Computed values

compound, symmetry, functional, conduction-band effective mass [m_e]
Ge4As2Te7, R-3m, r²SCAN+rVV10, 0.16
ordered Mg0.5Cd0.5SnO3, Amm2, r2SCAN meta-GGA, 0.23